Calculated properties

scalar-relativistic r2SCAN predicts that a free pair of neutral lutetium and tantalum atoms (lowest electronic state found, unrestricted calculation) (remark: spin-contaminated, so the true ground state's may differ) has a 2M_S at R = 0.4 Å of 0.00, a 2M_S at R = 0.45 Å of 0.00, a 2M_S at R = 0.6 Å of 0.00, a 2M_S at R = 1.4 Å of 0.00, a 2M_S at R = 1.5 Å of 0.00 and a 2M_S at R = 1.6 Å of 0.00.